Simulation summary

We ran transition-state theory on rev-vdW-DF2//r²SCAN+rVV10 (no better than guessing on published processes) on the initial uptake of bis(2,4-dimethylpentadienyl)ruthenium after the inhibitor aniline (100 Pa; a full layer wherever it stays) on clean Ru(0001) vs. amorphous SiO<sub>2</sub> with 4.1 OH/nm² (precursor partial pressure 10 Pa) (remark: this method missed its lab check on sticking probabilities; first steps on ideal surfaces, not a film's selectivity; one patch of a glass that a learned potential made; the slab has a lower form; this approach missed its lab check on selectivity; uptake on Ru(0001) may be too high; uptake on SiO2 is rough) and found that its log10(R_Ru(0001)/R_SiO<sub>2</sub>) for uptake at 150 °C is 2.4, its log10(R_Ru(0001)/R_SiO<sub>2</sub>) for uptake at 250 °C is 1.3 and its log10(R_Ru(0001)/R_SiO<sub>2</sub>) for uptake at 350 °C is 0.9.